Computed values

Task: estimate the PET-OMat-S (machine-learned potential) result for Ag₃CuIn₂ (#6).
Answer: softest optical mode frequency at q = 0 (negative if unstable) 45.02 cm^-1

Task: estimate the DFT-HSE06 result for MgAgBi (P63mc).
Answer: softest optical mode frequency at q = 0 (negative if unstable) 34.73 cm^-1

Q: What does DFT (LDA) give for Sr₃AsBr₃ (#221)?
A: The softest optical mode frequency at q = 0 (negative if unstable) is 27.03 cm^-1 and the ne − no is 0.000.

Task: estimate the DFT-r2SCAN result for Ta₂O₅ (#59) (-1.5% uniaxial strain along [010]).
Answer: softest optical mode frequency at q = 0 (negative if unstable) 26.24 cm^-1, average κL at 300 K 11.55 W/(m·K) and average lattice thermal conductivity of the isotopically pure crystal at 300 K 11.55 W/(m·K)
Measurements on Ta2O5 (phase not stated) find a thermal conductivity of 0.12 W/(m K) (cross-plane, 0.5-2.0 um sputtered film on silicon).

Q: What does DFT-PBEsol give for eta-AuSn4 (Ccce) (+1.6% uniaxial strain along [001], other dimensions held)?
A: The softest optical mode frequency at q = 0 (negative if unstable) is 30.39 cm^-1.

Task: estimate the BEEF-vdW result for Ra2YSbO6 (Fm-3m).
Answer: softest optical mode frequency at q = 0 (negative if unstable) 86.31 cm^-1

Task: estimate the PET-OMat-S (machine-learned potential) result for NbCoPb (#216).
Answer: softest optical mode frequency at q = 0 (negative if unstable) 170.9 cm^-1

Q: What does MACE-MPA-0+D3(BJ) (machine-learned potential) give for ordered YSc₀.₅Ga₀.₅N₂ (#47)?
A: The softest optical mode frequency at q = 0 (negative if unstable) is -200.2 cm^-1.

Task: estimate the HSEsol result for Hf₂Ti₂O (#123) (+2% uniaxial strain along [110]).
Answer: softest optical mode frequency at q = 0 (negative if unstable) 131.3 cm^-1

Task: estimate the DFT-PBEsol result for Pd5In7 (I4mm).
Answer: softest optical mode frequency at q = 0 (negative if unstable) 55.03 cm^-1

Task: estimate the DFT-PBEsol result for Li₂InBS₄ (#82).
Answer: softest optical mode frequency at q = 0 (negative if unstable) 106.2 cm^-1

Task: estimate the CHGNet 0.3.0 (machine-learned potential) result for VFe₃ (#221) (+1% uniaxial strain along [111]).
Answer: softest optical mode frequency at q = 0 (negative if unstable) 139.1 cm^-1

Q: What does DFT-PBEsol give for CaGeN (P4/nmm) (+1% uniaxial strain along [001])?
A: The softest optical mode frequency at q = 0 (negative if unstable) is 121.9 cm^-1.

Q: What does SevenNet-0 (machine-learned potential) give for ordered YSb₀.₂P₀.₈ (#71) (+2.25% shear strain between [010] and [001])?
A: The softest optical mode frequency at q = 0 (negative if unstable) is 55.15 cm^-1.

Q: What does DFT-r2SCAN give for Mo3B4 (Immm)?
A: The softest optical mode frequency at q = 0 (negative if unstable) is 86.91 cm^-1.

Q: What does r2SCAN+rVV10 give for ZrW₂S₅Se (#8) (at 6 GPa)?
A: The softest optical mode frequency at q = 0 (negative if unstable) is 52.18 cm^-1.